Computed values

Crystal  Case  Theory  Remark  Total magnetic moment per cell [Bohr magnetons]  Highest spin moment of any atom [Bohr magnetons]
half-Heusler PtScSb  Au incorporated on the Pt sublattice, 1 in 8  HSE06  doubtful  0.219  0.010